DFT results

At the DFT-PBEsol level, Al2InAs2Sb (I-4m2) shows an energy of mixing from In3As2Sb and Al3As2Sb in the I-4m2 structure of 19.20 meV/atom.